Computed values

Al2Se5 [I4/m] by GGA-PBEsol → bulk modulus 27 GPa
Na2CdSiS3Te [Cm] by GGA-PBEsol → bulk modulus 33 GPa
Cu2ZnI4 [P-42m] by PET-OMat-S (machine-learned potential) → bulk modulus 23 GPa
ordered Mg0.8Zn0.2Se [I-4m2] by SevenNet-l3i5 (machine-learned potential) → bulk modulus 46 GPa
TaPt [P4/mmm] by LDA → bulk modulus 288 GPa
WRh4 [I4/mmm] by GGA-PBEsol → bulk modulus 292 GPa
Sc3Hf2AlRh6 [Immm] by SevenNet-l3i5 (machine-learned potential) (remark: doubtful: it relaxed to a cell whose proportions differ from the given one's by over 8%) → bulk modulus 161 GPa
TaRhCo4 [F-43m] by GGA-PBEsol → bulk modulus 248 GPa
Sr4MgS5 [I4/mmm] by PET-MAD-S 1.6 (machine-learned potential) → bulk modulus 54 GPa
In3Ga2Al2As7 [I-4m2] by HISS → bulk modulus 73 GPa
CdMgZnS3 [Cc] by PET-OMAD-S (machine-learned potential) → bulk modulus 63 GPa
KNaSe [F-43m] by LDA → bulk modulus 24 GPa